Calculated properties

ωB97M-V/SMD//B3LYP-D4 predicts that B–O bond scission via acidic hydrolysis with H₃O⁺(aq) in the B(OH)₂–OSi(OH)₃ cluster model of borosilicate glass (1 M etchant, 6 more waters treated explicitly, associative channel) (remark: this method missed its lab check; probably too high, as the hydronium must stay beside the bond) has an electronic energy of the product complex relative to the separated reactants of -44.9 kJ/mol.